{"compound": "AgAu2BiO", "space_group": "Imma", "method": "r2SCAN+rVV10", "net moment [μB/atom]": 0.00}
{"compound": "OsTm3", "space_group": "Pnma", "method": "r2SCAN+rVV10", "remark": "4f moments left out", "net moment [μB/atom]": 0.00}
{"compound": "LiGd4H3Cl8", "space_group": "Pm", "method": "r2SCAN meta-GGA", "remark": "the magnetic order is undecided", "net moment [μB/atom]": 0.00}
{"compound": "Al4O8Ti", "space_group": "R-3m", "method": "HSE06 hybrid DFT", "net moment [μB/atom]": 0.00}
{"compound": "MnPd5", "space_group": "P6/mmm", "method": "r2SCAN meta-GGA", "net moment [μB/atom]": 0.91}
{"compound": "beta-Al9Mn3Si", "method": "r2SCAN meta-GGA", "net moment [μB/atom]": 0.41}
{"compound": "Li2Sc3P3S", "space_group": "R3m", "method": "r2SCAN meta-GGA", "net moment [μB/atom]": 0.00}
{"compound": "InN5SiZr2", "space_group": "Pbcn", "method": "r2SCAN meta-GGA", "net moment [μB/atom]": 0.00}
{"compound": "Cr2O3", "space_group": "R32", "method": "HSE06 hybrid DFT", "net moment [μB/atom]": 0.00}
{"compound": "C2TaV2", "space_group": "C2/m", "method": "r2SCAN meta-GGA", "net moment [μB/atom]": 0.00}
{"compound": "OSe", "space_group": "C2", "method": "r2SCAN+rVV10", "net moment [μB/atom]": 0.00}
{"compound": "CaPbO3", "space_group": "R3c", "method": "r2SCAN meta-GGA", "net moment [μB/atom]": 0.00}